TiCr₆Ge₆ (space group P6/mmm); DFT-PBE; a: 5.015 Å; lattice constant c: 8.259 Å
Si₂GeO₆ (space group C222), at a pressure of 10 GPa; DFT-PBEsol (remark: doubtful); b-axis length: 8.545 Å; lattice constant c: 5.655 Å; longest O–neighbour distance in the first coordination sphere: 1.709 Å
C, 2D sheet, uniaxial strain εyy = +2%, y in-plane and ⊥ shortest lattice vector; non-SCC DFTB+LJ (tight binding) (remark: doubtful: the k-mesh, or the interpolation on it, may be too coarse); strain energy: 11.57 meV atom⁻¹; uniaxial membrane stress (negative in compression): 7.279 N/m
Cu₂AlGaO₄ (space group P-3m1), at a pressure of 3 GPa; MACE-MPA-0 (machine-learned potential) (remark: without LO-TO splitting); highest optical phonon frequency at Γ: 742 cm^-1